First-principles data

Crystal  Method  Remark  Band offset VBM(AlSb) − VBM(InAs) [eV]  Band offset CBM(AlSb) − CBM(InAs) [eV]  expt.
F-43m AlSb(110) on F-43m InAs(110), fit 2  r2SCAN+rVV10  this method missed its lab check  0.26  1.49  the interface of AlSb with InAs: valence band offset 0.18 eV (AlSb's edge is the higher, (001) face), conduction band offset 1.35 eV (in size)